First-principles data

Task: estimate the BEEF-vdW result for LiAuBi2Se4 [P2/m].
Answer: DOS within ~0.2 eV of E_F 0.099 states/eV per atom

Task: estimate the DFT (PBEsol) result for FeB [P-6m2].
Answer: DOS within ~0.2 eV of E_F 0.435 states/eV per atom and mean Fermi velocity ⟨v_F⟩ 3.657 10⁵ m/s

Q: What does DFT-LDA give for WAlO4 [Cmmm]?
A: The DOS within ~0.2 eV of E_F is 0.208 states/eV per atom.

Q: What does AM05 give for TiW4 [I4/m]?
A: The DOS within ~0.2 eV of E_F is 0.568 states/eV per atom.

Task: estimate the DFT-LDA result for ZnGeH6 [R-3].
Answer: DOS within ~0.2 eV of E_F 0.120 states/eV per atom

Q: What does HSE06 hybrid DFT give for ordered Ge0.5Sn0.5MoC [I-4m2]?
A: The DOS within ~0.2 eV of E_F is 0.406 states/eV per atom.

Q: What does DFT (PBEsol) give for Ti2NiCd5 [I4/mmm]?
A: The DOS within ~0.2 eV of E_F is 0.778 states/eV per atom, the arithmetic mean of the Voigt and Reuss shear moduli is 38.80 GPa, the polycrystalline Young's modulus (Hill) is 103.4 GPa, the single-crystal elastic constant C11 is 132.8 GPa, the single-crystal elastic constant C12 is 87.44 GPa and the single-crystal elastic constant C13 is 88.48 GPa.

Q: What does DFT (PBEsol) give for SrBaZrVO6 [F-43m]?
A: The DOS within ~0.2 eV of E_F is 0.327 states/eV per atom, the spin polarization near the Fermi level is 87.53 % and the maximum site-projected spin moment is 0.712 μB.